Formula, System, Method, Bader charge of As (one atom 2.4 Å from the defect's centre) [e], Bader charge of As (mean over 3 atoms 2.6 Å from the defect's centre) [e], Bader charge of Ga (mean over 3 atoms 3.8 Å from the defect's centre) [e], Bader charge of Ga (mean over 4 atoms 4.0 Å from the defect's centre) [e], Bader charge of Ga (mean over 3 atoms 4.3 Å from the defect's centre) [e]
cubic GaAs, "Cu(Ga)-H(i) pair, charge state -1", r²SCAN, -0.28, -0.61, 0.66, 0.66, 0.66